Simulation summary

| compound | space group | system | method | remark | result |
|---|---|---|---|---|---|
| Hf3ZrSe8 | - | ultrathin sheet, +3% uniaxial strain along the shortest lattice vector | DFT-PBE | - | theoretical E_g^dir 0.599 eV |
| TiPt2NiSi4 | Pm, #6 | - | DFT-r2SCAN | - | D(E) averaged from about 0.2 eV below to about 0.2 eV above E_F 0.519 states/eV per atom |
| Li2SbNbO6 | R-3, #148 | +2% [11-20] uniaxial strain, lateral dimensions fixed | DFT-r2SCAN | doubtful | CBM effective mass 0.70 m₀ |
| Mg2TaSb3O12 | Cmm2 | - | DFT-r2SCAN | - | E_form -2.24 eV per atom |